Computed values

Task: estimate the PBEsol on HSE06 geometries result for vanadium (V, which isn't a vacancy) on Sn's site in rutile SnO2 (space group P42/mnm) (charge 0, spin 1/2, about D2h symmetry, nucleus: Sn with 6 O at 2.05 to 2.08 Å, 3.17 Å from the atom with the most spin, mean of 2 alike) (remark: the isotropic part lacks core polarization).
Answer: a_iso(¹¹⁹Sn) -1355 MHz and anisotropic ¹¹⁹Sn hyperfine coupling constant b (A∥ = a + 2b) -6.45 MHz